Calculated properties

Calculations on the reaction CoH(PF3)4* → Co(PF3)4* + H* on Co/Si-terminated CoSi(100) precovered with 6.4 Cl per nm² (1.56 nm² cell) with rev-vdW-DF2 (remark: this method missed its lab check on clean surfaces' barriers; the clean surface's value is doubtful) yield a change in transition-state energy from the clean surface, with both energies relative to the gas of 1.14 eV.